Calculated properties

DFT-r2SCAN predicts that CoNiGe₂ (Pmc2₁) has a per-atom electron population of the occupied Co(3d) states of 8.0, a band center ε_3d − EF of occupied Co states of -1.87 eV, a per-atom electron population of the occupied Ni(3d) states of 8.9, a band center ε_3d − EF of occupied Ni states of -2.40 eV, a per-atom electron population of the occupied Ge(4s) states of 1.5 and a band center ε_4s − EF of occupied Ge states of -9.02 eV. DFT-r2SCAN gives HfTi₂IrAu₂Al₃ (Amm2) a 11 component of the elastic stiffness tensor in Voigt notation of 229 GPa, a 12 component of the elastic stiffness tensor in Voigt notation of 126 GPa, a 13 component of the elastic stiffness tensor in Voigt notation of 125 GPa, a 22 component of the elastic stiffness tensor in Voigt notation of 231 GPa, a 23 component of the elastic stiffness tensor in Voigt notation of 106 GPa and a 33 component of the elastic stiffness tensor in Voigt notation of 223 GPa. DFT-r2SCAN predicts that Hf3Ga2Al4 (C2/m) has a density of states at the Fermi energy including spin-orbit interaction of 0.23 per eV per atom. DFT-r2SCAN predicts that Er3Pt2Ga9 (Immm) has a ⟨ε2^inter⟩ (800–2500 nm) of 30.